Task: estimate the rev-vdW-DF2 result for CO adsorbed on Ru(0001) precovered with 5.9 Cl per nm² (1.02 nm² cell).
Answer: minimum bond length from adsorbed-species carbon to surface ruthenium 1.89 Å and length of the C–O bond in the adsorbed state 1.16 Å